| crystal | symmetry | system | functional | remark | result | measured |
|---|---|---|---|---|---|---|
| layered perovskite Sr₂Nb₂O₇ | Cmc2₁ | (001) biaxial strain, ε∥ = -4.5%, ε⊥ = 0 | HSE06 | - | calculated smallest direct gap 4.569 eV | unstrained Sr2Nb2O7 (layered perovskite, Cmc21): band gap 3.9 eV |
| ordered Cd₀.₄Hg₀.₄Zn₀.₂Se | I4̄m2 | uniaxial strain ε = +2% along [001] | r²SCAN | - | calculated band gap 0.24 eV | - |
| Be1 Mg1 Se4 Zn2 | I4̄2m | - | MACE-MPA-0 (machine-learned potential) | - | lowest optical phonon at the zone centre (negative if imaginary) 75.88 cm⁻¹ | - |
| Co1 Ru4 V5 | P4/mmm | - | SCAN+rVV10 | - | magnetic moment 0.53 μB/atom | - |
| Cl6 Mg1 Mn1 | P312 | - | PBEsol | - | formation energy -1.18 eV/atom | - |
| Cu2 La1 Sn12 Sr1 | I4/mmm | - | AM05 | - | density of states within about 0.4 eV of the Fermi level 0.487 states/eV per atom | - |
| Mn2 Mo3 Ni3 Pt2 | P4/mmm | biaxial ε∥ = -2%, (110) plane | PBEsol | doubtful: a reported test of magnetic order or of stability may not show what is said of it | largest spin moment on one atom 3.238 μB | - |
| Co1 Ga1 Sc2 | P4/mmm | - | r²SCAN | - | elastic constant C12 59.77 GPa; elastic constant C13 74.53 GPa; elastic constant C33 117.8 GPa; elastic constant C44 79.34 GPa; largest spin moment on one atom 1.477 μB; orbital moment of the most magnetic element 0.044 μB | - |
| Al1 Pd7 | P1̄ | - | PET-MAD-S 1.6 (machine-learned potential) | - | bulk modulus 170 GPa | - |
| Al4 Cd1 Sb4 Se1 | R3m | uniaxial strain ε = +1.2% along [112̄0] | TASK | - | electron effective mass 0.21 m_e | - |
| B1 Mn3 | Pnma | - | MACE-MPA-0 (machine-learned potential) | - | formation energy -0.31 eV/atom | - |
| Ca1 Ge3 Ni3 O12 Si1 | R3̄ | - | PET-OMat-S (machine-learned potential) | - | lowest optical phonon at the zone centre (negative if imaginary) 118.3 cm⁻¹ | - |
| Fe1 Se4 V4 | I4/m | - | PBEsol | - | formation energy -0.61 eV/atom | - |
| Cu1 Pb1 Sc1 | P6₃mc | - | PET-OMat-S (machine-learned potential) | - | formation energy -0.29 eV/atom | - |
| O7 Sb2 Zn2 | C2/m | uniaxial strain ε = +2.4% along [001] | r2SCAN50 | - | calculated smallest direct gap 6.896 eV | - |
| ordered InAs₀.₅SbP₂.₅ | I4̄m2 | at the lattice parameters of In₂AsAl₂P₅ | r²SCAN | - | density of states within about 0.2 eV of the Fermi level 0.438 states/eV per atom | - |
| C7 Ge1 Hf2 Si6 | R3m | - | PBEsol | - | density of states within about 0.4 eV of the Fermi level 0.177 states/eV per atom | - |
| K2 Ni1 O4 Pb1 | P2/m | ferromagnetic | GAM | - | magnetic moment 0.25 μB/atom | - |
| Cu2 Ru3 Ti2 W1 | P4mm | - | r²SCAN | - | calculated band gap 0.00 eV | - |
| Na1 Se3 Ta1 | Pnma | pressure: 3 GPa | r²SCAN | - | calculated band gap 0.00 eV | - |
| PtAgCu2 | P2/m | - | optB86b-vdW | - | formation energy -0.01 eV/atom | - |
| Ba1 H4 Ti1 | R3̄m | - | rMS-RPBEl | - | formation energy -0.14 eV/atom | - |
| Al3 Fe1 Sc4 | P4/mmm | biaxial ε∥ = +2.4%, (001) plane | PBEsol | - | volume 17.9 Å³/atom | - |
| Ta4 W5 | I4/mmm | - | PBEsol | - | lowest optical phonon at the zone centre (negative if imaginary) 110.7 cm⁻¹ | - |